| crystal | symmetry | system | functional | remark | result |
|---|---|---|---|---|---|
| Si(100)-(2×1), with one Cl on each dimer atom | - | one impact of a neutral 5 eV F atom, incident along the normal, on a line that passes 1.91 Å from Si 1.2 Å below the top and 0.14 Å from Si 2.5 Å below the top, slab at 0 K, depths below the host's highest atom, negative above it | r2SCAN molecular dynamics | one trajectory, not a mean | distance between the projectile and the closest atom at time 1.2 fs 3.25 Å; distance between the projectile and the closest atom at time 9.7 fs 2.91 Å; distance between the projectile and the closest atom at time 18.1 fs 2.68 Å; distance between the projectile and the closest atom at time 26.6 fs 2.58 Å; distance between the projectile and the closest atom at time 34.9 fs 2.64 Å; distance between the projectile and the closest atom at time 42.9 fs 2.74 Å |
| hafnium carbide | Fm-3m | Re substituting for Hf, rich limits set by the pure elements or spontaneous vacancies, ignoring other compounds | r2SCAN meta-GGA | not checked against measurements | solution energy of Re under Hf-rich conditions, relative to bulk Re 2.53 eV; solution energy of Re under C-rich conditions, relative to bulk Re 1.08 eV |
| Ru2Al3 | I4/mmm | vacancy-mediated Ta diffusion, on Al's site, paired with a vacancy of Al | RPBE on r2SCAN geometries | not checked against measurements; a lower, disordered structure isn't counted | binding energy of the solute–vacancy pair (positive values mean binding) 0.06 eV |
| a-SiO2 with OH coverage of 4.1 nm⁻² | - | surface O atom (bonded to Si, and to Nb of the adsorbate; 0.5 Å below the adsorbate-free surface's top heavy atom) beside the adsorbed product of the step O-H* + O-NbF4* → (O)2NbF3* + HF (earlier: NbF5 monomer binds at O-H and loses F as HF), coverage 0.69 per nm² | r2SCAN ΔSCF on r2SCAN+rVV10 geometries | its lab check passed, but had no case like this; one small patch, and a learned potential made the glass; the surface is metastable, as it has a lower form; the product may have lower forms | E_B(O 1s) (adsorbate-free surface E_vac = 0, calibrated to one experimental line) 537.48 eV; O 1s relative binding energy (substrate line set to zero) -0.72 eV; initial-state contribution to the O 1s core-level shift relative to the substrate peak -0.16 eV; final-state term of ΔE_B(O 1s) relative to the substrate peak -0.56 eV |
| 2H-aluminum nitride | - | Hg substituting for Al, charge 0, spin 1/2, about C3v symmetry, nucleus: Al with 4 N at 1.89 to 1.92 Å, 7.17 Å from the atom with the most spin | PBEsol on HSE06 geometries | - | ²⁷Al nuclear quadrupole coupling constant (NQCC) 2.62 MHz; atomic spin population (Voronoi partitioning) 0.004 electrons |
| ZnInGaO4 | R3m | La on Zn's site, ordered model, charge +1, no free-carrier scattering, 1e20 defects/cm³ | HSE06 (partly with r2SCAN force constants) + T-matrix and Boltzmann transport | the same calculation in r2SCAN missed its lab check on dopants that give free carriers; the real, disordered material conducts heat much less well | average phonon-defect scattering rate at 1.5 THz due to the mass difference only 0.96 ns⁻¹ |
| a-HfO2 with OH coverage of 6.7 nm⁻² | - | O atom (in a molecule with no bond to the surface; bonded to H and S; donating an H bond to O) of intact adsorbed MeSO3H, coverage 0.84 per nm² | r2SCAN+rVV10 | one small patch, and a learned potential made the glass; at best metastable, as a reacted form is lower | d(O–H) 1.04 Å; d(O–S) 1.56 Å; H···acceptor distance of the hydrogen bond donated to O 1.51 Å; vertical distance above the highest heavy atom of the adsorbate-free surface -1.6 Å |
| a free-standing (001) film of 6 cation layers cut from monoclinic (P21/c) ZrO2 | - | 2×1 cell, bare, doped with 1 Si for Zr per 54 Å² cell, dopants in the second cation layer | r2SCAN+rVV10 | this method missed its lab check; the doped film is only metastable with the dopants in the middle | Si segregation energy relative to the slab centre (negative if favourable) -0.403 eV per Si |
| hydroxylated anatase TiO2 (001) facet with 4.7 singly coordinated OH groups per nm² | - | F atom (bonded to B; one of 3 alike) of intact adsorbed BF3, coverage 0.78 per nm² | r2SCAN+rVV10 | the real surface's full reconstruction is left out | d(F–B) 1.38 Å; vertical distance above the highest heavy atom of the adsorbate-free surface 2.0 Å |
| NiCl* → Ni* + Cl* step on Si-terminated NiSi2(111) carrying a preadsorbed nickel density of 15.6 per nm² | - | 1.15 nm² cell | RPBE//rev-vdW-DF2 | this method puts whole depositions too far uphill | reaction energy for separately adsorbed reactants and products 0.68 eV |
| Cu3Al | Pmmn | free-standing 0.84 nm thick (100) film, with the a axis shorter than b, 4 atomic layers, 300 K, current along [010] | RPBE on rescaled r2SCAN geometries | not checked against measurements | ballistic electrical conductance per unit width with a rigid -0.2 eV shift of the Fermi level 10.5 G₀/nm; ballistic electrical conductance per unit width with a rigid -0.1 eV shift of the Fermi level 9.91 G₀/nm; ballistic electrical conductance per unit width with a rigid +0.1 eV shift of the Fermi level 10.0 G₀/nm; ballistic electrical conductance per unit width with a rigid +0.2 eV shift of the Fermi level 10.2 G₀/nm |
| reaction CoCp2* → Co(cyclo[CCHCHCHCH])(Cp)* + H* on Co/Si-terminated CoSi(100) precovered with 10.2 H per nm² | - | 1.56 nm² cell | harmonic transition-state theory on r2SCAN+rVV10//rev-vdW-DF2 | the same calculation in rev-vdW-DF2 missed its lab check on clean surfaces' barriers; any barrier to entering the layer is left out; the slab's lower magnetic state isn't used; may be too fast, as any rise to the separated fragments isn't counted | log10 of the reactive sticking probability at 300 °C, assuming no blocking by the layer 0.0 |
| vacancy-compensated Y-doped Hf0.75Zr0.25O2 (monoclinic, P21/c) with 12.5% Y on cation sites and 3.12% vacancies on O sites | - | stress-free, one quasi-random Hf21Zr7Y4O62 cell | DFT-LDA | - | smallest pseudocubic lattice constant 5.108 Å; intermediate axis length of the pseudocubic unit cell 5.161 Å; long-axis lattice parameter of the pseudocubic cell 5.255 Å |
| Si dangling bond (backed by three O) with added SH near the interface of SiO2 on Si0.75Ge0.25(110) strained to Si | - | 4.3 Å into the amorphous SiO2 from interface 2 | HISS | one site in one model; the site was built around H, so may be tight; a lower structure may be missing; not checked against measurements | binding energy of SH at the defect relative to a free SH radical (positive if bound), same charge 0 before and after 3.74 eV; SH dissociation energy to the free SH radical, Fermi level at the valence-band edge of Si0.75Ge0.25 2.95 eV; binding energy of SH relative to the free radical (positive = bound), Fermi energy at the Si0.75Ge0.25 gap centre 3.53 eV; E_b(SH) relative to the isolated SH radical, E_b > 0 if bound, E_F = E_C of Si0.75Ge0.25 3.74 eV |
| the reaction SiH2I2* → SiH2I* + I* on Si-terminated IrSi(011) (axes b < a < c) precovered with 2.5 CH2CHCH2 per nm² | - | 1.57 nm² cell | harmonic transition-state theory on r2SCAN+rVV10//rev-vdW-DF2 | the same calculation in rev-vdW-DF2 missed its lab check on clean surfaces' barriers; any barrier to entering the layer is left out; the saddle is mainly another motion than the bond's breaking | log10 of the reactive sticking probability at 300 °C, assuming no blocking by the layer -7.5 |
| disilicon dinitride oxide | Cmc2_1 | P substituting for N | r2SCAN meta-GGA | this charge state isn't settled | shortest P–Si bond length, q = -4 2.14 Å; off-center displacement of P (charge state -4) 2.38 Å |
| MgZnO2 (Pmc2₁) with 6.25% F substitution for O (2.6×10²¹ cm⁻³) | - | ordered alloy, periodic array of neutral dopants, site beside 2 Mg and 2 Zn, at the undoped r2SCAN lattice, site symmetry m, no spin-orbit coupling | r2SCAN meta-GGA | the same calculation in HSE06 missed its lab check; another form is close in energy, and other methods may prefer it | Fermi level position above the VBM 4.071 eV; doping-induced increase in optical bandgap 1.440 eV; optical (conductivity) effective mass of electrons 0.608 m_e; unscreened free-carrier plasma energy 2.45 eV |
| single Mn atom adsorbed on Rh(100) | - | - | GGA-PBEsol | the same calculation in r2SCAN+rVV10 missed its lab check on metal adatoms | energy of adsorption from the free atom (negative for stable adsorption) -4.490 eV |
| beta-Si3N4 | P63/m | Pd on Si's site, charge 0, spin 1, about C1 symmetry, nucleus: N with 2 Si at 1.68 to 1.69 Å and 1 Pd at 2.05 Å, 2.05 Å from the atom with the most spin | r2SCAN on HSE06 geometries | the ground state is unsure; in a test radical the isotropic part was over 25% off the all-electron value | a_iso(¹⁴N) 23.4 MHz; axial part b of the ¹⁴N hyperfine interaction (A∥ = a_iso + 2b) 6.46 MHz |
| oxygen vacancy near the a-HfO2/a-SiO2 interface (model 2) | - | 5.3 Å into the amorphous SiO2 from interface 1, total charge 0, reaction: Si-Si + H2O → Si-OH + H-Si | RPBE | one path at one site in one model; not checked against measurements | relative energy of the initial state (zero: separated neutral site and H2O gas molecule) 0.34 eV; relative energy of the transition state (zero: separated neutral site and H2O gas molecule) 1.26 eV; final-state energy relative to the isolated neutral site and gas-phase H2O -1.09 eV |
| hexagonal lanthanum oxide | P-3m1 | Si substituting for La next to Y substituting for La, in its lowest form at each charge | DD-r2SCAN | not checked against measurements | Ω_rel for q = +1 with E_F at the valence-band maximum -8.1 Å^3; defect relaxation volume in charge state +1 at E_F = E_CBM -7.6 Å^3; dE_f/dε_∥ ((001) biaxial strain, tension positive, charge state +1, E_F = E_VBM) 403 meV/%; strain sensitivity of the charged-state formation energy at the VBM, q = +1, uniaxial tensile stress along [100], signed per unit tensile strain 78 meV/% |
| interstitial O near the interface of Al2O3 on cation-terminated In0.5Ga0.5As(001) | - | 9.0 Å into the In0.5Ga0.5As from interface 2, the lower cation-terminated (001) face of In0.5Ga0.5As against Al2O3, bonded to 1 As + 1 Ga at charge 0, bonded to 2 Ga + 2 In at charge -2 | HSE06 hybrid DFT | one site in one model; shallow levels aren't counted | stable charge from the valence band maximum to the conduction band minimum of In0.5Ga0.5As 0.00 e |
| ruthenium monosilicide | Pm-3m | free-standing 3.06 nm thick (100) film, 21 atomic layers, both faces Si-terminated, 300 K, current along [010] | r2SCAN meta-GGA | not checked against measurements | width-normalized ballistic conductance 19.1 G₀/nm; G_ballistic/A 0.484 ×10¹⁵ S/m²; per-area ballistic conductance ratio (G/A)/(G/A)_bulk 1.12; conductivity relative to bulk at the same constant relaxation time 0.695 |
| amorphous Ga2O3 (a-Ga2O3) | - | Ga atom (bonded to 4 O; 3.16 Å from the defect) at interstitial H (charge -1; as H on metal; nearest metals Ga at 1.5 Å, Ga at 2.4 Å, Ga at 3.1 Å, Ga at 3.2 Å and Ga at 3.3 Å) | LAK on r2SCAN geometries | such values missed their lab check; a learned potential made the glass; usually not the lowest form at this charge | ⁷¹Ga quadrupole coupling C_Q (eQV_zz/h) -13.6 MHz |
| boron nitride | F-43m | Sc substituting for B | r2SCAN with HSE06 band edges | - | highest stable charge state 1 e; lowest stable charge state 0.00 e |
| indium arsenide | F-43m | in shear on (111) along [11-2], other stresses relaxed | r2SCAN meta-GGA | - | normal strain ε_n across the shear plane at γ = 1.4% 0.0 %; normal strain ε_n across the shear plane at γ = 3.5% 0.0 %; normal strain ε_n across the shear plane at γ = 7% 0.0 %; normal strain ε_n across the shear plane at γ = 10.5% 0.0 %; normal strain ε_n across the shear plane at γ = 14% 0.0 %; normal strain ε_n across the shear plane at γ = 17.5% -0.2 % |
| reaction of H3PO4 with SiF3–OSiH3 (model compound for SiO2) that cleaves the Si–O linkage in aqueous solution | - | 1 further explicit water, etchant at 1 mol/L, associative path | ωB97M-V/SMD//B3LYP-D4 | this method missed its lab check | electronic energy of the reactant complex relative to the isolated reactants -33.0 kJ/mol; electronic energy of the first transition state (Si-O bond formation) relative to the separated reactants -35.1 kJ/mol; relative electronic energy of the first intermediate (adduct, separated reactants = 0) -46.7 kJ/mol; relative electronic energy of TS2 (Si–O bond forming, separated reactants = 0) -31.2 kJ/mol; ΔE_el(separated reactants → adduct IM2) -38.7 kJ/mol; electronic energy of the third saddle point (H transfer) relative to the separated-reactant limit -30.1 kJ/mol |
| MgO | Fm-3m | B on Mg's site, charge -1, C4v symmetry, local vibrational mode: the only one, mainly a stretch of O-B | RPBE at r2SCAN's lattice | its lab check passed, but had no case like this | wave number within the harmonic approximation 977 cm^-1 |
| amorphous In-Zn oxide (In:Zn = 2:1) | - | Zn atom (with a share of the trapped electrons; neighbours O at 1.95, 1.99 and 2.13 Å; nearest metal In at 2.60 Å; 3.48 Å from the defect) at interstitial H (charge -1; as a hydroxyl; nearest metals Zn at 2.4 Å, In at 2.8 Å, In at 2.9 Å, In at 3.0 Å and In at 3.1 Å) | r2SCAN meta-GGA | a learned potential made the glass; metals trap two of the electrons, and in HSE06 such forms are almost never as stable as charge +1 | increase in s-electron count within the atomic sphere relative to the same atom without the defect 0.05 |
| Ge dangling bond back-bonded to three Ge atoms near the SiO2/Ge(001) interface | - | 0.7 Å into the Ge from interface 1, total charge 0, reaction: Ge• + HCl → Ge-Cl + H | HISS | one path at one site in one model; the released atom ends up bonded, not free; an end point may not be fully relaxed; the reactants have a lower arrangement; not checked against measurements | reaction energy, ΔE -0.11 eV |
| amorphous In2O3 (a-In2O3) | - | O atom (bonded to 3 In; 2.69 Å from the defect) at interstitial H (charge -1; as a hydroxyl; nearest metals In at 2.6 Å, In at 2.7 Å, In at 2.8 Å, In at 3.5 Å and In at 3.6 Å) | HSE06 on r2SCAN geometries | such values missed their lab check; a learned potential made the glass; the structure isn't a minimum in HSE06; it may ionize in a larger cell; metals trap two of the electrons, and in HSE06 such forms are almost never as stable as charge +1; includes a lasting rearrangement of the glass | C_Q (e²qQ/h) of ¹⁷O 5.76 MHz |
| gas-phase oxidative addition of CH3OH at Ru(cod)(CO)2 to form RuH(CH3O)(cod)(CO)2 | - | cod: 1,5-cyclooctadiene | transition-state theory with Eckart tunneling on PBE0-D3(BJ)//ωB97X-D3(BJ) | the same calculation in ωB97M-V missed its lab check on rates; may be far slower at low pressure | decadic logarithm of the reaction rate constant in cm³ per molecule per second at 100 °C in the high-pressure limit -25.1; decadic logarithm of the reaction rate constant in cm³ per molecule per second at 200 °C in the high-pressure limit -23.1; decadic logarithm of the reaction rate constant in cm³ per molecule per second at 300 °C in the high-pressure limit -21.8; decadic logarithm of the reaction rate constant in cm³ per molecule per second at 400 °C in the high-pressure limit -20.8 |